Calculated properties

Within MACE-MPA-0 (machine-learned potential), rhombohedral Rb1 S2 Y1(112̄0) surface (R3̄m, #166) (8.2 Å film) is found to have a surface energy of 0.56 J/m2. thortveitite-type magnesium pyroarsenate was studied in r²SCAN, where its calculated smallest direct gap equals 4.308 eV. monoclinic Ge1 N4 Si2(010) surface (P2₁/m, #11) (7.5 Å film) was studied in HSE, where its calculated band gap equals 2.06 eV. monoclinic Hf1 Si2 Ti1(010) surface (P2₁/m, #11) (5.6 Å film) was studied in PET-OMat-S (machine-learned potential), where its surface energy equals 1.80 J/m2.